Compound, System, Theory, Remark, Result
methyl-functionalized amorphous SiO2 (model of SiOCH) with 2.8 Si-CH3/nm² and 1.4 OH/nm², "reaction [C2H3O2]* + MoCl5 → Cl* + [C2H3O2]MoCl4 at a full inhibitor layer of acetic acid (bound by AcOH + OH* → C2H3O2* + H2O; 0.7 per nm²), cell footprint 1.45 nm², gas pressure set to 10 Pa", transition-state theory on rev-vdW-DF2//r²SCAN+rVV10, "not checked against measurements; from a constrained structure, not a true saddle; one patch of a glass that a learned potential made; the slab may have a lower form; with estimated vibrations", "lg(r_net / s⁻¹) per site, competing pathways excluded, T = 250 °C -8.0; lg(r_net / s⁻¹) per site, competing pathways excluded, T = 400 °C -6.5; lg(r_net / s⁻¹) per site, competing pathways excluded, T = 550 °C -5.4"
a-HfO2 with a surface OH coverage of 6.7 per nm², "reaction [C4H7O2]* + HfCp(NMe2)3 → NMe2* + [C4H7O2]Hf(C5H5)(NMe2)2* (HfCp(NMe2)3 = (cyclopentadienyl)tris(dimethylamido)hafnium) at a full inhibitor layer of butanoic acid (bound by nPrCOOH + OH* → C4H7O2* + H2O; 5.0 per nm²), cell footprint 1.19 nm², gas pressure set to 10 Pa", transition-state theory on HSE06-D3(BJ)//r²SCAN+rVV10, "not checked against measurements; from a constrained structure, not a true saddle; one patch of a glass that a learned potential made; the final products' energy is unknown; with estimated vibrations", "lg(r_net / s⁻¹) per site, competing pathways excluded, T = 150 °C -50.3; lg(r_net / s⁻¹) per site, competing pathways excluded, T = 250 °C -42.1; lg(r_net / s⁻¹) per site, competing pathways excluded, T = 350 °C -36.4"
clean ruthenium (0001) surface, "reaction Hf(NMe2)4 → Hf(NMe2)4* (between the inhibitors; Hf(NMe2)4 = tetrakis(dimethylamido)hafnium) at a full inhibitor layer of 1,2,4-triazole (bound by triazole → C2H3N3*; 3.8 per nm²), less one molecule per cell,, cell footprint 1.57 nm², gas pressure set to 10 Pa", transition-state theory on optB88-vdW//r²SCAN+rVV10, "not checked against measurements; from a constrained structure, not a true saddle; the inhibitors move aside, over an unknown barrier; the product can fall back, so it assumes a further step that takes 1 s; the top may be a constrained point on the way into the layer; with estimated vibrations", "lg(r_net / s⁻¹) per site, competing pathways excluded, T = 150 °C -1.1; lg(r_net / s⁻¹) per site, competing pathways excluded, T = 250 °C -4.8; lg(r_net / s⁻¹) per site, competing pathways excluded, T = 350 °C -7.2"
amorphous Si3N4 surface with 4.3 NH2 nm⁻² and 4.3 NH nm⁻², "reaction [C6H5S]* + Mo(CO)6 → [C6H5S]Mo(CO)5* + CO at a full inhibitor layer of benzenethiol (bound by PhSH + NH2* → C6H5S* + NH3; 3.4 per nm²), less one molecule per cell,, cell footprint 1.16 nm², gas pressure set to 10 Pa", transition-state theory on rev-vdW-DF2//r²SCAN+rVV10, "not checked against measurements; from a constrained structure, not a true saddle; its edge-sharing tetrahedra may be unusually reactive; one patch of a glass that a learned potential made; the slab has a lower form; with estimated vibrations", "lg(r_net / s⁻¹) per site, competing pathways excluded, T = 150 °C -24.5; lg(r_net / s⁻¹) per site, competing pathways excluded, T = 250 °C -20.0; lg(r_net / s⁻¹) per site, competing pathways excluded, T = 350 °C -16.9"